When gaseous ZrBr (name: zirconium monobromide) is calculated with PBE0-D3(BJ)//ωB97X-D3(BJ) (remark: the doublet is spin-contaminated, so the true gap may differ much; a ground state's spin is unsure), the electronic energy difference E(doublet) − E(quartet) is 0.24 eV.
We ran PBE0-D3(BJ)//ωB97X-D3(BJ) on gaseous Ru(CO)(NH3)⁺ (quartet, cation of: ammine(carbonyl)ruthenium) (remark: a ground state's spin is unsure) and found that its electronic energy difference E(doublet) − E(quartet) is 0.22 eV.